Computed values

compound	system	method	remark	thermochemical threshold at 0 K [eV]
gas-phase formation of a rearranged NSi2H6⁺ ion via e⁻ + TaCl4(NSi2H6) → TaCl4 + NSi2H6⁺ + 2e⁻	-	r2SCAN-D4//ωB97X-D3(BJ)	not checked against measurements	9.79
the gas-phase dissociative ionization e⁻ + SeO2Br → SeOBr + O⁺ + 2 e⁻	-	B2GP-PLYP-D3(BJ)//ωB97X-D3(BJ)	not checked against measurements	16.09
electron-impact polar dissociation of YF gas to F⁻ + Y⁺	-	B2GP-PLYP-D3(BJ)//ωB97X-D3(BJ)	not checked against measurements; a ground state's spin is unsure	9.69
the gas-phase ion-pair formation e⁻ + AlCl(NiPr2) → AlCl⁻ + NiPr2⁺ (rearranged) + e⁻	-	ωB97M-V//ωB97X-D3(BJ)	not checked against measurements	6.73
gas-phase ion-pair formation e⁻ + Sn(OH)(dmamp) → Sn(dmamp)⁺ + OH⁻ + e⁻	dmamp: 1-dimethylamino-2-methyl-2-propoxo	ωB97M-V//ωB97X-D3(BJ)	not checked against measurements	7.82
gas-phase dissociative electron attachment e⁻ + AlMe2(OEt) → AlMe2⁻ + OEt	-	CCSD(T)//ωB97X-D3(BJ)	not checked against measurements; a structure keeps a stray imaginary mode	4.10
the gas-phase dissociative electron attachment e⁻ + AsMe → As⁻ + CH3	-	B2GP-PLYP-D3(BJ)//ωB97X-D3(BJ)	not checked against measurements	1.60
the gas-phase dissociative ionization e⁻ + AlMe2(OH2) → AlMe(OH2)⁺ + CH3 + 2 e⁻	-	PBE0-D3(BJ)//ωB97X-D3(BJ)	not checked against measurements	8.60
gas-phase electron-impact dissociative ionization e + Te(SiH3)2 → Te(SiH3)⁺ + SiH3 + 2e	-	CCSD(T)//ωB97X-D3(BJ)	not checked against measurements	11.15
electron-induced dipolar dissociation of gaseous Ru(O)H into H⁻ and RuO⁺	-	r2SCAN-D4//ωB97X-D3(BJ)	not checked against measurements; a ground state's spin is unsure	11.27
gas-phase dissociative electron attachment e⁻ + SiF3(NMe2) → SiF3⁻ + NMe2	-	r2SCAN-D4//ωB97X-D3(BJ)	not checked against measurements	2.01
H atom elimination from RuO2H upon gas-phase electron capture to leave the RuO2⁻ anion	-	CCSD(T)//ωB97X-D3(BJ)	not checked against measurements; some of this molecule's thresholds have a large triples correction	0.39
gas-phase dissociative electron attachment e⁻ + Et2O → CH3CH2OCH2 + CH3⁻	parent molecule: diethyl ether	CCSD(T)//ωB97X-D3(BJ)	not checked against measurements	3.62
F atom elimination from CuF(NH2) upon gas-phase electron capture to leave the Cu(NH2)⁻ anion	-	B2GP-PLYP-D3(BJ)//ωB97X-D3(BJ)	not checked against measurements; the double hybrid and the other functionals disagree	2.75
gas-phase DEA channel CuCl(C2H4) + e⁻ → Cu(C2H4)⁻ (as loosely bound fragments) + Cl	-	CCSD(T)//ωB97X-D3(BJ)	not checked against measurements	4.18
gas-phase dissociative ionization e⁻ + tBuNHNH2 → CH3C(CH2)(CH3)NHNH2⁺ (rearranged) + H + 2 e⁻	parent molecule: tert-butylhydrazine	B2GP-PLYP-D3(BJ)//ωB97X-D3(BJ)	this method's mean absolute error is over its lab check's limit	8.89
O atom elimination from ClOF upon gas-phase electron capture to leave the ClF⁻ anion	-	CCSD(T)//ωB97X-D3(BJ)	not checked against measurements	-0.62
the gas-phase dissociative electron attachment e⁻ + InMe(dmp) → InMe⁻ + dmp	dmp: 3-dimethylaminopropyl	r2SCAN-D4//ωB97X-D3(BJ)	not checked against measurements	1.19
gas-phase dissociative electron attachment e⁻ + SbH2(SiMe3) → SbH2 + SiMe3⁻	-	ωB97M-V//ωB97X-D3(BJ)	not checked against measurements	1.73
gas-phase dissociative electron attachment e⁻ + AlMe2(OH) → AlMe(OH) + CH3⁻	-	PBE0-D3(BJ)//ωB97X-D3(BJ)	not checked against measurements	3.44
gas-phase dissociative ionization e⁻ + MoCp → Mo⁺ + Cp + 2 e⁻	-	CCSD(T)//ωB97X-D3(BJ)	not checked against measurements	9.44
the gas-phase dissociative electron attachment e⁻ + CrO2(OH) → CrO(OH) + O⁻	-	PBE0-D3(BJ)//ωB97X-D3(BJ)	not checked against measurements	3.02
gas-phase dissociative electron attachment e⁻ + SnEt2Cl2 → SnEt2Cl⁻ + Cl	-	PBE0-D3(BJ)//ωB97X-D3(BJ)	not checked against measurements	1.84
gas-phase electron-impact dissociative ionization e + RhH(CO) → RhH⁺ + CO + 2e	-	CCSD(T)//ωB97X-D3(BJ)	not checked against measurements; a large triples correction	10.52
electron-induced dipolar dissociation of gaseous MoF3Cl2 into F⁻ and MoF2Cl2⁺	-	B2GP-PLYP-D3(BJ)//ωB97X-D3(BJ)	not checked against measurements	9.30
the gas-phase dissociative electron attachment e⁻ + FeBr(CO)2 → FeBr(CO)⁻ + CO	-	B2GP-PLYP-D3(BJ)//ωB97X-D3(BJ)	not checked against measurements; a ground state's spin is unsure; spin-contaminated	-0.53
the gas-phase ion-pair formation e⁻ + Mo(PF3)5 → Mo(PF3)4⁺ + PF3⁻ + e⁻	-	r2SCAN-D4//ωB97X-D3(BJ)	not checked against measurements	10.08
gas-phase ion-pair process e⁻ + SnF2(OH) → SnF2⁺ + OH⁻ + e⁻	-	B2GP-PLYP-D3(BJ)//ωB97X-D3(BJ)	not checked against measurements	10.90
the gas-phase ion-pair formation e⁻ + AlMe2(OAc) → AlMe(OAc)⁺ + CH3⁻ + e⁻	-	PBE0-D3(BJ)//ωB97X-D3(BJ)	not checked against measurements	9.65
gas-phase reaction e + SOF3 → SF3 + O⁺ + 2e	-	r2SCAN-D4//ωB97X-D3(BJ)	not checked against measurements	17.91
the gas-phase ion-pair formation e⁻ + ClCN → CCl⁻ + N⁺ + e⁻	parent molecule: cyanogen chloride	ωB97M-V//ωB97X-D3(BJ)	not checked against measurements	21.28
gas-phase dissociative ionization e⁻ + IrCp(CO)(OH2) → IrCp(OH2) + CO⁺ + 2 e⁻	-	B2GP-PLYP-D3(BJ)//ωB97X-D3(BJ)	not checked against measurements; a ground state's spin is unsure	17.19